Simulation summary

| Compound | Space group | Functional | Remark | Result |
|---|---|---|---|---|
| TiAg2 | P6/mmm, no. 191 | r2SCAN | - | heat of formation 0.1 eV atom⁻¹ |
| ScHfAu4 | P4/mmm, no. 123 | r2SCAN+SOC | - | mean density of states in a window of roughly ±0.2 eV centred on E_F 0.223 states/eV per atom |
| LiCa2NTe | P4/mmm | PET-MAD-S 1.6+D3(BJ) (machine-learned potential) | - | heat of formation -1.3 eV atom⁻¹ |
| Sn4PbGeSi2 | Cm | optB86b-vdW | doubtful: it includes the strain energy of another functional's geometry | ΔH_mix relative to Sn2GeSi (C2/m) and Sn2PbSi (C2/m) 7.565 meV atom⁻¹ |
| TaW4Mo | P-3m1 | HISS | - | mean density of states in a window of roughly ±0.2 eV centred on E_F 0.284 states/eV per atom |
| YPdZnSi2 | I-4m2, no. 119 | MACE-MPA-0 (machine-learned potential) | - | heat of formation -0.7 eV atom⁻¹ |
| ordered Sn0.25Ge0.75S2 | C2/m, no. 12 | HSE06+D3(BJ) | - | heat of formation -0.4 eV atom⁻¹ |
| BaMg2O3 | Immm | LDA | - | ⟨ε_∞⟩ 3.840; static refractive index n(0) averaged over directions 1.960 |
| InAl6Sb7 | R3m, no. 160 | PET-OMat-S+D3(BJ) (machine-learned potential) | - | heat of formation 0.0 eV atom⁻¹ |
| Ga2N | R-3m, no. 166 | HSE06 | - | lowest zone-centre optic mode frequency (negative when imaginary) 28.04 cm^-1 |
| Pb3SnSTe3 | R3m | optB86b-vdW | doubtful: it includes the strain energy of another functional's geometry | heat of formation -0.4 eV atom⁻¹ |
| TiRuCoGa | F-43m | HSE06 | - | cell volume per atom 13 Å^3/atom |